Computed values

protonolysis reaction SnHCl(g) + H<sub>2</sub>(g) → SnH<sub>2</sub>(g) + HCl(g)
functional: ωB97X-D3(BJ)
Sn-H distance (new bond, first product): 1.76 Å
Mayer bond order (MBO) of the newly formed Sn–H bond in the first product: 0.97
Hirshfeld stockholder charge on the first product's tin atom: 0.28 e
length of the newly formed H–Cl bond in the second product: 1.28 Å
second-product Mayer bond order for the newly created H–Cl bond: 0.99